| crystal | case | functional | remark | result |
|---|---|---|---|---|
| a-In–Ga–Zn–O with cation ratio In:Ga:Zn = 1:3:2 | Ga atom (neighbours O at 1.82, 1.84 and 1.86 Å; H at 1.60 Å; nearest metal Zn at 2.99 Å; 1.6 Å from the defect) at an O vacancy with one H 2.2 Å away (charge -1; as H on metal; the missing O was bonded to 3 Ga; the metals nearest to the vacant site are Ga at 1.6 Å, Ga at 1.6 Å, Ga at 2.5 Å, Ga at 3.2 Å and Ga at 3.3 Å) | r2SCAN meta-GGA | such values missed their lab check; a learned potential made the glass; metals trap two of the electrons, and in HSE06 such forms are almost never as stable as charge +1; the sign means little, as η is near 1 | ⁷¹Ga quadrupolar coupling constant C_Q 8.8 MHz; EFG asymmetry parameter η 0.95 |
| amorphous In-Ga-Zn oxide (In:Ga:Zn = 2:1:2) | Ga atom (bonded to 4 O; to 5 O without the defect; 3.29 Å from the defect) at interstitial H (charge -1; as a hydroxyl; nearest metals Zn at 2.3 Å, Zn at 2.4 Å, In at 2.4 Å, Zn at 2.5 Å and Ga at 3.3 Å) | r2SCAN meta-GGA | such values missed their lab check; a learned potential made the glass; it may ionize in a larger cell; metals trap two of the electrons, and in HSE06 such forms are almost never as stable as charge +1 | ⁷¹Ga quadrupolar coupling constant C_Q 12.2 MHz; EFG asymmetry parameter η 0.33 |
| amorphous Ga2O3 | Ga atom (with a share of the trapped electrons; neighbours O at 1.91, 1.93 and 2.02 Å; nearest metal Ga at 2.40 Å; 1.63 Å from the defect) at an O vacancy holding one H (charge -1; as H on metal; the missing O was bonded to 3 Ga; nearest metals Ga at 1.6 Å, Ga at 1.9 Å, Ga at 2.1 Å, Ga at 3.2 Å and Ga at 3.4 Å) | HSE06 on r2SCAN geometries | such values missed their lab check; a learned potential made the glass; metals trap two of the electrons; the sign means little, as η is near 1 | ⁷¹Ga quadrupolar coupling constant C_Q -33.4 MHz; EFG asymmetry parameter η 0.88 |
| a-In–Ga–Zn–O with cation ratio In:Ga:Zn = 1:4:1 | Ga atom (bonded to 4 O; 3.70 Å from the defect) at an O vacancy (charge +2; the missing O was bonded to 3 Ga; nearest metals Ga at 2.4 Å, Ga at 2.7 Å, Ga at 2.9 Å, Ga at 3.3 Å and Ga at 3.5 Å) | LAK on r2SCAN geometries | such values missed their lab check; a learned potential made the glass; the sign means little, as η is near 1 | ⁷¹Ga quadrupolar coupling constant C_Q -15.2 MHz |
| Ga-Zn-O in the amorphous phase (Ga:Zn at. ratio 5:1) | Ga atom (bonded to 5 O at 1.82 to 2.25 Å), non-defective cell, melt-quench realization 8 | r2SCAN meta-GGA | such values missed their lab check; a learned potential made the glass | ⁷¹Ga quadrupolar coupling constant C_Q -24.9 MHz; EFG asymmetry parameter η 0.53 |
| amorphous In-Ga oxide (In:Ga = 2:1) | Ga atom (bonded to 5 O at 1.87 to 2.13 Å), defect-free, quenched sample 6 | r2SCAN meta-GGA | such values missed their lab check; a learned potential made the glass; the sign means little, as η is near 1 | ⁷¹Ga quadrupolar coupling constant C_Q -18.3 MHz; EFG asymmetry parameter η 0.91 |
| In-Ga-O in the amorphous phase (In:Ga at. ratio 1:2) | Ga atom (bonded to 4 O at 1.80 to 1.92 Å), non-defective cell, melt-quench realization 4 | r2SCAN meta-GGA | such values missed their lab check; a learned potential made the glass | ⁷¹Ga quadrupolar coupling constant C_Q -30.9 MHz; EFG asymmetry parameter η 0.88 |
| Ga-Zn-O in the amorphous phase (Ga:Zn at. ratio 1:2) | Ga atom (bonded to 4 O; 3.76 Å from the defect) at an O vacancy holding two H (charge 0; as two H on metals; the missing O was bonded to 4 Zn; nearest metals Zn at 1.6 Å, Zn at 1.8 Å, Zn at 2.3 Å, Zn at 2.6 Å and Zn at 3.4 Å) | LAK on r2SCAN geometries | such values missed their lab check; a learned potential made the glass | ⁷¹Ga quadrupolar coupling constant C_Q 16.1 MHz |
| Ga-Zn-O in the amorphous phase (Ga:Zn at. ratio 1:1) | Ga atom (with a share of the trapped electrons; neighbours O at 1.91, 1.92 and 1.99 Å; nearest metal Zn at 2.53 Å; 1.58 Å from the defect) at an O vacancy with one H 2.5 Å away (charge -1; as H on metal; the missing O was bonded to 1 Ga and 2 Zn; the metals nearest to the vacant site are Ga at 1.6 Å, Zn at 1.7 Å, Zn at 2.2 Å, Ga at 2.9 Å and Ga at 3.3 Å) | LAK on r2SCAN geometries | such values missed their lab check; a learned potential made the glass; metals trap two of the electrons | ⁷¹Ga quadrupolar coupling constant C_Q 39.2 MHz; EFG asymmetry parameter η 0.51 |
| Ga-Zn-O in the amorphous phase (Ga:Zn at. ratio 2:1) | Ga atom (bonded to 5 O; to 4 O without the defect; 2.98 Å from the defect) at interstitial H (charge -1; as a hydroxyl; nearest metals Ga at 2.4 Å, Ga at 2.4 Å, Ga at 2.6 Å, Ga at 2.9 Å and Ga at 3.0 Å) | r2SCAN meta-GGA | such values missed their lab check; a learned potential made the glass; metals trap two of the electrons; includes a lasting rearrangement of the glass | ⁷¹Ga quadrupolar coupling constant C_Q -20.0 MHz; EFG asymmetry parameter η 0.26 |
| a-InGaZnO4 (cooling rate 3 K/ps) | Ga atom (bonded to 4 O; 3.70 Å from the defect) at an O vacancy (charge +2; the missing O was bonded to 1 In, 1 Ga and 1 Zn; nearest metals In at 2.1 Å, Ga at 2.4 Å, Zn at 2.7 Å, Ga at 3.6 Å and Ga at 3.7 Å) | LAK on r2SCAN geometries | such values missed their lab check; a learned potential made the glass; includes a lasting rearrangement of the glass | ⁷¹Ga quadrupolar coupling constant C_Q 12.7 MHz |
| a-In–Ga–Zn–O with cation ratio In:Ga:Zn = 1:2:1 | Ga atom (bonded to 5 O; to 6 O without the defect; 2.36 Å from the defect) at an O vacancy holding two H (charge +2; as one H on metal and a hydroxyl; the missing O was bonded to 2 Ga and 1 Zn; nearest metals Ga at 1.7 Å, Zn at 2.1 Å, Ga at 2.9 Å, Ga at 3.1 Å and Zn at 3.3 Å) | r2SCAN meta-GGA | such values missed their lab check; a learned potential made the glass; includes a lasting rearrangement of the glass | ⁷¹Ga quadrupolar coupling constant C_Q 8.3 MHz; EFG asymmetry parameter η 0.43 |
| a-In–Ga–Zn–O with cation ratio In:Ga:Zn = 5:1:3 | Ga atom (bonded to 4 O at 1.86 to 1.89 Å), non-defective cell, melt-quench realization 6 | HSE06 on r2SCAN geometries | such values missed their lab check; a learned potential made the glass | ⁷¹Ga quadrupolar coupling constant C_Q -9.2 MHz |
| a-In–Ga–Zn–O with cation ratio In:Ga:Zn = 2:3:1 | Ga atom (bonded to 4 O; 3.74 Å from the defect) at interstitial H (charge -1; as H on metal; nearest metals Ga at 1.5 Å, Ga at 2.4 Å, Ga at 2.8 Å, Ga at 3.1 Å and Ga at 3.3 Å) | LAK on r2SCAN geometries | such values missed their lab check; a learned potential made the glass; usually not the lowest form at this charge; includes a lasting rearrangement of the glass; the sign means little, as η is near 1 | ⁷¹Ga quadrupolar coupling constant C_Q 13.1 MHz |
| a-In–Ga–Zn–O with cation ratio In:Ga:Zn = 3:2:1 | Ga atom (bonded to 4 O; 3.80 Å from the defect) at an O vacancy (charge 0; the missing O was bonded to 1 In, 1 Ga and 1 Zn; nearest metals Zn at 1.6 Å, Ga at 1.6 Å, In at 2.2 Å, Ga at 3.2 Å and Ga at 3.7 Å) | HSE06 on r2SCAN geometries | such values missed their lab check; a learned potential made the glass | ⁷¹Ga quadrupolar coupling constant C_Q -18.0 MHz |
| In-Ga-O in the amorphous phase (In:Ga at. ratio 1:1) | Ga atom (with a share of the trapped electrons; neighbours O at 1.90, 1.90 and 1.97 Å; nearest metal In at 2.71 Å; 1.44 Å from the defect) at an O vacancy with one H 2.1 Å away (charge -1; as H on metal; the missing O was bonded to 1 In and 2 Ga; the metals nearest to the vacant site are Ga at 1.4 Å, In at 1.7 Å, Ga at 2.5 Å, Ga at 3.4 Å and Ga at 3.4 Å) | LAK on r2SCAN geometries | such values missed their lab check; a learned potential made the glass; the structure isn't a minimum in HSE06; metals trap two of the electrons, and in HSE06 such forms are almost never as stable as charge +1 | ⁷¹Ga quadrupolar coupling constant C_Q -21.8 MHz; EFG asymmetry parameter η 0.54 |
| In-Ga-O in the amorphous phase (In:Ga at. ratio 1:5) | Ga atom (bonded to 5 O at 1.83 to 2.18 Å), non-defective cell, melt-quench realization 3 | HSE06 on r2SCAN geometries | such values missed their lab check; a learned potential made the glass | ⁷¹Ga quadrupolar coupling constant C_Q -20.8 MHz |
| In-Ga-O in the amorphous phase (In:Ga at. ratio 3:1) | Ga atom (with a share of the trapped electrons; neighbours O at 1.86, 1.91 and 2.00 Å; nearest metal In at 2.85 Å; 3.43 Å from the defect) at an O vacancy holding one H (charge -1; as H on metal; the missing O was bonded to 2 In and 2 Ga; nearest metals Ga at 1.8 Å, In at 2.3 Å, In at 2.6 Å, Ga at 3.4 Å and Ga at 3.5 Å) | r2SCAN meta-GGA | such values missed their lab check; a learned potential made the glass; the structure isn't a minimum in HSE06; it may ionize in a larger cell; metals trap two of the electrons, and in HSE06 such forms are almost never as stable as charge +1; includes a lasting rearrangement of the glass; the sign means little, as η is near 1 | ⁷¹Ga quadrupolar coupling constant C_Q 15.6 MHz; EFG asymmetry parameter η 0.91 |
| a-In–Ga–Zn–O with cation ratio In:Ga:Zn = 1:3:6 | Ga atom (bonded to 4 O; 3.36 Å from the defect) at interstitial H (charge -1; as H on metal; nearest metals Zn at 1.6 Å, Zn at 1.8 Å, Zn at 2.6 Å, Ga at 2.9 Å and Ga at 3.4 Å) | HSE06 on r2SCAN geometries | such values missed their lab check; a learned potential made the glass; usually not the lowest form at this charge; includes a lasting rearrangement of the glass | ⁷¹Ga quadrupolar coupling constant C_Q -11.1 MHz |
| a-In–Ga–Zn–O with cation ratio In:Ga:Zn = 3:1:1 | Ga atom (with a share of the trapped electrons; neighbours O at 1.84, 1.87 and 1.87 Å; nearest metal In at 2.60 Å; 3.5 Å from the defect) at an O vacancy holding one H (charge -1; as H on metal; the missing O was bonded to 4 In; nearest metals In at 2.2 Å, In at 2.3 Å, In at 2.5 Å, In at 2.6 Å and Ga at 3.5 Å) | LAK on r2SCAN geometries | such values missed their lab check; a learned potential made the glass; it may ionize in a larger cell; metals trap two of the electrons, and in HSE06 such forms are almost never as stable as charge +1; the sign means little, as η is near 1 | ⁷¹Ga quadrupolar coupling constant C_Q 17.8 MHz; EFG asymmetry parameter η 0.86 |
| amorphous In-Ga-Zn oxide (In:Ga:Zn = 1:1:2) | Ga atom (bonded to 4 O; 2.96 Å from the defect) at an O vacancy with one H 2.4 Å away (charge -1; as H on metal; the missing O was bonded to 1 In, 1 Ga and 2 Zn; the metals nearest to the vacant site are Zn at 1.5 Å, Zn at 1.6 Å, In at 2.0 Å, Ga at 3.0 Å and Ga at 3.6 Å) | r2SCAN meta-GGA | such values missed their lab check; a learned potential made the glass; it may ionize in a larger cell; metals trap two of the electrons, and in HSE06 such forms are almost never as stable as charge +1; includes a lasting rearrangement of the glass | ⁷¹Ga quadrupolar coupling constant C_Q 32.4 MHz; EFG asymmetry parameter η 0.20 |
| amorphous Ga-Zn oxide (Ga:Zn = 1:5) | Ga atom (with a share of the trapped electrons; neighbours O at 1.84, 1.86 and 1.95 Å; nearest metal Ga at 2.41 Å; 2.73 Å from the defect) at interstitial H (charge -1; as a hydroxyl; nearest metals Ga at 2.3 Å, Zn at 2.6 Å, Zn at 2.7 Å, Ga at 2.7 Å and Ga at 3.4 Å) | LAK on r2SCAN geometries | such values missed their lab check; a learned potential made the glass; metals trap two of the electrons, and in HSE06 such forms are almost never as stable as charge +1; the sign means little, as η is near 1 | ⁷¹Ga quadrupolar coupling constant C_Q -24.5 MHz; EFG asymmetry parameter η 0.84 |